{"formula": "amorphous gallium zinc oxide with an atomic Ga:Zn ratio of 5:1", "case": "O atom (bonded to 3 Ga; 2.79 Å from the defect) at an O vacancy holding two H (charge 0; as two H on metals; the missing O was bonded to 3 Ga; nearest metals Ga at 1.9 Å, Ga at 2.1 Å, Ga at 2.6 Å, Ga at 3.0 Å and Ga at 3.4 Å)", "xc": "r²SCAN", "remark": "not checked against measurements; a learned potential made the glass; with the core hole its sign may differ", "initial-state O 1s core-level binding energy shift relative to the O average in the defect-free film [eV]": -0.36, "initial-state O 1s core-level binding energy shift relative to the same atom in the defect-free structure [eV]": -0.28}